* BaZn9Al4 (I4/mcm): r2SCAN absolute value of eQV_zz/h at the aluminum nucleus 1.79 MHz, Al NQR frequency ν_NQR (highest line) 0.532 MHz
* PdCu3Cl8 (C2/m): r2SCAN+U+rVV10 magnetic moment 0.00 Bohr magnetons per atom
* CuFeZr2 (Fm-3m): r2SCAN shortest Zr–Cu distance 2.80 Å, shortest Zr–Fe distance 2.80 Å
* MnFeIr2 (P4/mmm): r2SCAN formation enthalpy -0.29 eV atom⁻¹
* Ba2PtZn6Al (R-3m): r2SCAN electric field gradient (EFG) V_zz at barium nuclei -8.73 ×10²¹ V/m², quadrupole asymmetry parameter for barium 0.00, absolute value of eQV_zz/h at the barium nucleus 49.8 MHz, Ba NQR frequency ν_NQR (highest line) 24.9 MHz, electric field gradient (EFG) V_zz at zinc nuclei -8.47 ×10²¹ V/m², quadrupole asymmetry parameter for zinc 0.09
* C14H13NO (Pc): r2SCAN+rVV10 shortest H–O distance 1.01 Å, shortest H–N distance 1.02 Å, shortest C–H distance 1.08 Å, smallest carbon–carbon separation d_min 1.35 Å, shortest C–O distance 1.37 Å
* Li3Pa3ZrSe8 (R-3m): r2SCAN average Bader charge of Li 0.91 e, average Bader charge of Pa 1.90 e, average Bader charge of Zr 1.85 e, average Bader charge of Se -1.28 e
* ordered Rb0.75Na0.25Pb (Cmcm): r2SCAN shifted to the HSE06 gap RI at 589 nm (along a) 2.84, b-axis refractive index at 589 nm 4.45, refractive index at 589 nm for light polarized along c 3.93
* LaRh2Si2 (P4/nmm): r2SCAN average Bader charge of La 1.58 e, average Bader charge of Rh -1.13 e, average Bader charge of Si 0.34 e
* Pd2YO4 (I41/a): r2SCAN interband ε_2 at 3 eV 5.6, interband ε_2 at 5 eV 3.8
* NpCuCsSe3 (Cmcm): r2SCAN+rVV10 average QTAIM atomic volume of Cs 36.8 Å³, average QTAIM atomic volume of Cu 14.7 Å³, average QTAIM atomic volume of Np 19.9 Å³, average QTAIM atomic volume of Se 33.8 Å³
* GaFe3Ge2 (P6/mmm): r2SCAN g(E_F) 0.30 per eV per atom
* Zn7Cu4Mn (P-1): r2SCAN average QTAIM atomic volume of Mn 12.1 Å³, average QTAIM atomic volume of Cu 13.1 Å³, average QTAIM atomic volume of Zn 13.1 Å³
* CdC12N2H10Br2 (P-1): r2SCAN + spin-orbit coupling valence-band spin splitting 0.00 meV, spin-splitting parameter α of the valence band 0.00 eV Å, conduction-band spin splitting 0.00 meV, SOC-induced spin-splitting parameter α (conduction band) 0.00 eV Å
* Sn2V (Fddd): r2SCAN optical dielectric constant (real part, 633 nm) 8.3, ε_2 at 633 nm 26
* GaCuNi (Cm): r2SCAN bulk modulus B 168 GPa